With SevenNet-l3i5 (machine-learned potential), we obtain for cubic perovskite yttrium orthoaluminate (remark: without LO-TO splitting) a highest-frequency Γ mode without LO–TO splitting of 726 cm-1.

With DFT-r2SCAN, we obtain for In<sub>6</sub>N<sub>3</sub>PAs<sub>2</sub> in P31m, no. 157 (at 8 gigapascals) (remark: without LO-TO splitting) a highest-frequency Γ mode without LO–TO splitting of 540 cm-1.

Calculations on In<sub>2</sub>Ga<sub>3</sub>As<sub>3</sub>P<sub>2</sub> in R3m, no. 160 with PET-OMat-S (machine-learned potential) (remark: without LO-TO splitting) yield a highest-frequency Γ mode without LO–TO splitting of 341 cm-1.

With DFT-PBEsol, we obtain for Sc<sub>2</sub>BiSe in R-3m, no. 166 (at the lattice parameters of In<sub>2</sub>BiSe) (remark: without LO-TO splitting) a highest-frequency Γ mode without LO–TO splitting of 156 cm-1.

Calculations on Rb<sub>2</sub>KAu<sub>3</sub>Sb<sub>2</sub> in R-3m, no. 166 (at 2 gigapascals) with DFT-PBEsol (remark: without LO-TO splitting) yield a highest-frequency Γ mode without LO–TO splitting of 197 cm-1.

With DFT-r2SCAN, we obtain for potassium hexabromohafnate (K<sub>2</sub>HfBr<sub>6</sub>) in C2/m, no. 12 (remark: without LO-TO splitting) a highest-frequency Γ mode without LO–TO splitting of 203 cm-1.

With PET-MAD-S 1.6 (machine-learned potential), we obtain for Zr2Pt2GaSb in I-42d (at 2 GPa) (remark: without LO-TO splitting) a highest-frequency Γ mode without LO–TO splitting of 230 cm-1.

Calculations on KRbHgTe in F-43m, no. 216 with DFT-PBEsol (remark: without LO-TO splitting) yield a highest-frequency Γ mode without LO–TO splitting of 102 cm-1.

Calculations on chalcopyrite CuBSe<sub>2</sub> (+1.5% biaxial strain parallel to (001)) with r2SCAN+D3(BJ) (remark: without LO-TO splitting) yield a highest-frequency Γ mode without LO–TO splitting of 582 cm-1.

With DFT-PBEsol, we obtain for Mn3Ni in Pm-3m (remark: doubtful; without LO-TO splitting) a highest-frequency Γ mode without LO–TO splitting of 268 cm-1.

Calculations on Mg5Pd in P-62m with PET-MAD-S 1.6 (machine-learned potential) (remark: without LO-TO splitting) yield a highest-frequency Γ mode without LO–TO splitting of 302 cm-1.

With PET-OMat-S (machine-learned potential), we obtain for Mg<sub>4</sub>IrPtIn<sub>2</sub> in P-6m2, no. 187 (remark: without LO-TO splitting) a highest-frequency Γ mode without LO–TO splitting of 293 cm-1.